Simulation summary

Task: estimate the transition-state theory on r2SCAN+rVV10 result for the reaction C2F3O2* + H2 → CF3COOH + H* at a full inhibitor layer of CF3COOH (bound by CF3COOH → C2O2F3* + ½ H2; 6.1 per nm²) on clean copper (111) surface (1.48 nm² cell, gas at 10 Pa) (remark: this method missed its lab check on layers' densities and losses).
Answer: Arrhenius activation energy of the reaction from the adsorbed state (250 °C) 0.66 eV, log10 of the prefactor of the reaction from the adsorbed state in s⁻¹ (250 °C) 12.9, log10 of the rate constant of the reaction from the adsorbed state in s⁻¹ (250 °C) 6.6, log10 of the reverse rate constant in s⁻¹ (250 °C) 6.6, Arrhenius activation energy of desorption of the gaseous product (250 °C) 0.80 eV and log10 of the prefactor of desorption of the gaseous product in s⁻¹ (250 °C) 18.9

Q: What does optB88-vdW//r2SCAN+rVV10 give for the reaction [C2H5O]* + Ru(tmm)(CO)3 → [C2H5O]Ru(tmm)(CO)2* + CO (Ru(tmm)(CO)3 = tricarbonyl(trimethylenemethane)ruthenium) at a full inhibitor layer of ethanol (bound by EtOH + OH* → C2H5O* + H2O; 3.4 per nm²) on amorphous MoO<sub>3</sub> with 4.1 × 10¹⁴ OH/cm² (model of Mo native oxide) (1.46 nm² cell) (remark: not checked against measurements; one patch of a glass that a learned potential made)?
A: The reaction energy (from the separated reactants to the separated products) is 1.12 eV.

Q: What does transition-state theory on ωB97M-V//r2SCAN+rVV10 give for the reaction Mo(PhEt)(PhEt·H)* + H2 → MoH(PhEt)* + PhEt·H2 on methylated amorphous SiO2 (a model of SiOCH), with 2.8 Si-CH3 and 1.4 OH per nm², carrying the product of O-H* + Mo(PhEt)2 → O-Mo(PhEt)(PhEt·H)* (1.45 nm² cell, gas at 10 Pa) (remark: not checked against measurements; a lower path may exist; one patch of a glass that a learned potential made; the precursor's own reaction is doubtful; the slab may have a lower form)?
A: The Arrhenius activation energy of the reaction from the adsorbed state (250 °C) is 1.19 eV, the log10 of the rate constant of the reaction from the adsorbed state in s⁻¹ (250 °C) is -1.2, the log10 of the reverse rate constant in s⁻¹ (250 °C) is 9.8 and the log10 of the reaction probability per collision (250 °C) is -14.0.

Task: estimate the optB88-vdW//r2SCAN+rVV10 result for the reaction N-H* + HfCl4 → N-HfCl3* + HCl on β-Si<sub>3</sub>N<sub>4</sub>(0001) with Cl and NH coverages of 6.0 and 6.0 nm⁻² (1.50 nm² cell) (remark: r2SCAN+rVV10 missed its lab check on barriers; a lower path may exist).
Answer: activation barrier (from the adsorbed state) 3.63 eV and transition-state energy (relative to the separated reactants) 3.19 eV